Calculated properties

When the ordered HgSe0.5Te0.5 (11-20) surface (P3m1, no. 156) (film thickness 9.1 Å) is calculated with DFT (PBE), the surface energy per unit area is 0.07 J/m².